DFT (r2SCAN) gives rhombohedral Sr₂AuN (R3̄m) a nearest-neighbour Sr–N distance of 2.62 Å and a nearest-neighbour Sr–Au distance of 3.26 Å.